At the HSE06-D3(BJ)//r2SCAN+rVV10 level, the reaction TiI* + 3 F* → Ti vacancy + TiF3I(g) at a top Ti atom (originally bonded to 4 O and 2 F) on anatase TiO$_{2}$(101) fluorinated to 10.3 F per nm² (1.16 nm² cell) (remark: not checked against measurements) shows a desorption energy (E$_{des}$) of the etch product of 3.90 eV.
According to HSE06-D3(BJ)//r2SCAN+rVV10, the etch step *PH2 + *PH → *P + PH3(g) (PH3 forming from PH2 and a neighbouring PH; once the site has reacted with 3 HBr) on bare GaP(110) slab (1.25 nm² cell) (remark: not checked against measurements; the initial surface may have a lower form) has an energy barrier of 2.15 eV.
At the r2SCAN meta-GGA level, Sb substituting for Si at the (211) twin boundary in C11b MoSi2 (substituting for Si 2.5 Å from the boundary plane, one solute atom per 0.85 nm²) (remark: not checked against measurements) shows a bulk-to-segregation-site energy difference for the solute, substitutional in bulk MoSi$_{2}$ as reference (negative = exothermic segregation) of -0.26 eV.
At the r2SCAN on HSE06 geometries level, Fe on Ga's site next to interstitial Li in wurtzite GaN (P63mc) (charge +1, spin 5/2, about Cs symmetry, nucleus: Ga with 4 N at 1.94 to 1.95 Å, 3.19 Å from the atom with the most spin, mean of 2 alike, the lower in isotropic coupling's size of 2 such) (remark: the isotropic part lacks core polarization; in a test radical the isotropic part was over 25% off the all-electron value) shows a Fermi contact term for ⁶⁹Ga of 7.10 MHz and a dipolar hyperfine coupling T(⁶⁹Ga) (A∥ = A$_{iso}$ + 2T) of 1.08 MHz.
At the r2SCAN+rVV10 level, the band of the bend of OH bonded to Si (mixed with the Si-O stretch of OH bonded to Si; motion of the slab's own bonds; the 3rd highest in wavenumber of 3 such; one mode per cell) at the reacting site before the step (O)2Hf(NEtMe)2* + H2O → (O)2Hf(NEtMe)(OH)* + HNEtMe (earlier: Hf(NEtMe)4 binds at O-H and loses NEtMe as HNEtMe, then the grafted group loses NEtMe as HNEtMe to another O-H) on amorphous SiO2 with 4.1 OH per nm² (1.5 nm² cell) (remark: not checked against measurements; one small patch, and a learned potential made the glass; less sure, as it couples to atoms that were held) shows a surface-normal component of the infrared intensity per cell of 5.2 km/mol.
At the r2SCAN on HSE06 geometries level, the C$_{\mathrm{O}}$–F$_{\mathrm{O}}$ center in HfZrO$_{4}$ (Pc) (polar orthorhombic phase, Hf and Zr in alternate (001) planes, charge -2, spin 1/2, on the O site with 1 Hf and 2 Zr at a mean 2.11 Å and the O site with 2 Hf and 2 Zr at a mean 2.19 Å, about C1 symmetry, nucleus: Zr with 6 O at 2.11 to 2.43 Å and 1 F at 2.14 Å, with the most spin) (remark: hardly checked against measurements for such a metal; much of the isotropic part may be the PAW potential's error; the isotropic part is numerically unsure by about 3 MHz; the orbital term is left out, and may be large; the isotropic part lacks core polarization; in a test radical the isotropic part was over 25% off the all-electron value) shows a ⁹¹Zr Fermi contact term A$_{iso}$ of 67.0 MHz.
According to r2SCAN meta-GGA, an N vacancy near the interface of SiO2 on Si3N4 (model 2) (0.0 Å into the amorphous Si3N4 from interface 1) (remark: one site in one model; one charge is only metastable; the glass itself may hold the carrier; the defect moves or rebonds away from this site; its rebonding leaves an atom further out short of a bond; the same calculation in HSE06 missed its lab check) has a (+2/+1) charge transition level above the VBM of amorphous Si$_{3}$N$_{4}$ of -0.38 eV.
At the r2SCAN meta-GGA level, a Ga atom (bonded to 4 O; 3.97 Å from the defect) at an O vacancy (charge 0; the missing O was bonded to 1 Ga and 3 Zn; nearest metals Ga at 1.6 Å, Zn at 1.6 Å, Zn at 2.1 Å, Zn at 2.4 Å and Ga at 3.4 Å) in amorphous In-Ga-Zn oxide (In:Ga:Zn = 1:3:6) (remark: not checked against measurements; a learned potential made the glass; with the core hole its sign may differ) shows a Ga 1s BE shift (initial state only) vs. mean Ga BE of the defect-free film of 0.01 eV and an initial-state ΔBE(Ga 1s) vs. the same atom without the defect of -0.01 eV.
At the r2SCAN+rVV10 level, the etch step (*Si)2(*SiBr)SiBr + H2O(g) → (*Si)2(*SiBr)Si(OH) + HBr(g) (H2O replacing Br) on Si(100)-(2×1), with one Br on each dimer atom (1.18 nm² cell) (remark: this method missed its lab check on barriers; a higher saddle may lie on the way; the saddle covers only a later part of the step; the saddle may be that of another motion) shows a barrier height ΔE‡ above the adsorbed pre-reaction complex of 0.81 eV, a saddle-point energy relative to the separated-reactant asymptote of 0.50 eV and an effective barrier (largest energy rise from an earlier to a later state along the pathway, including desorption) of 0.81 eV.
According to r2SCAN on r2SCAN+rVV10 geometries, an N atom (bonded to 2 C and Sn; one of 2 alike) of intact adsorbed Sn(NMe2)4 on bare Al(111) (coverage 0.91 per nm²) (remark: partly dissociated, with a bond stretched by over 18%; at best metastable, as a reacted form is lower) has an atoms-in-molecules (AIM) charge on N in the ground state of -1.28 e.
According to r2SCAN+rVV10, a surface Al atom (bonded to 3 N, and to Cl of the adsorbate; 1.7 Å below the adsorbate-free surface's top heavy atom; one of 2 alike) beside intact adsorbed AlCl3 on (0001) surface of AlN with three fluorine atoms for every four outermost aluminum atoms (coverage 1.00 per nm²) (remark: the slab has an unscreened polarization field; partly dissociated, with a bond stretched by over 18%; at best metastable, as a reacted form is lower; a bond of the surface opens) has a smallest bond length d(Al–N) of 1.89 Å, a longest Al-N bond distance of 1.90 Å and an Al(surface)-Cl(adsorbate) bond distance of 2.21 Å.
According to DFT (PBEsol), Ruddlesden-Popper Sr4Ti3O10 with 1 La for Sr and 1 Na for Sr in 2 formula units (lowest arrangement found, stress-free, space group P1, the ideal Ruddlesden-Popper cell's axes a ≤ b) (remark: not checked against measurements; the Ruddlesden-Popper cell can't hold tilts that may lower it; the cell is polar, so this may be a frozen ferroelectric's response; includes local shifts around the defects) has a polarization estimated from nominal ionic charges of 5.1 μC/cm².